First-principles data

cubic CeO₂, under 5 GPa pressure / DFT-r2SCAN / calculated band gap: 2.26 eV [measured: CeO2 (Fm-3m) at ambient pressure: band gap = 3.2 eV (approximate value)]
ZrSiC₂ (space group R3m, rhombohedral) / DFT-PBE / calculated band gap: 0.99 eV
BN (space group Fmm2, orthorhombic) / PBE0@PBE / calculated band gap: 5.37 eV [measured: BN (hexagonal, P63/mmc): band gap = 5.9 eV (direct)]
HfSiC₂ (space group P4̄m2, tetragonal), biaxially strained by +2% in the (001) plane / DFT-PBEsol / calculated band gap: 0.00 eV
YAgO₂ (space group P6₃/mmc, hexagonal) / GLLB-SC / calculated band gap: 4.43 eV
BaAgAs (space group P6₃/mmc, hexagonal) / B3PW91 / calculated band gap: 0.94 eV
zinc-blende GaP (space group F-43m), on the lattice of AlP / HSE06@PBE / calculated band gap: 2.27 eV [measured: GaP (F-43m): band gap = 2.24 eV (p-type)]
ordered Ta₀.₅Nb₀.₅N (space group P3̄m1, trigonal) / DFT-r2SCAN / calculated band gap: 0.00 eV
VTiC (space group R3m, rhombohedral) / PW91 / calculated band gap: 0.00 eV
BeZnS₂ (space group R3m, rhombohedral) / DFT (LDA) / calculated band gap: 2.60 eV
Sr₂GaTaO₆ (space group I4/m, tetragonal) / HSE06@PBE / calculated band gap: 6.04 eV
AlBNP (space group P3m1, trigonal), +1% [112̄0] uniaxial strain / GW (G0W0 from PBE) / calculated band gap: 2.11 eV